Calculations on RbKPb<sub>2</sub>S<sub>3</sub> (space group Cm, No. 8) with r2SCAN+SOC (remark: doubtful) yield a hole effective mass (harmonic mean over directions) of 0.456 m_e.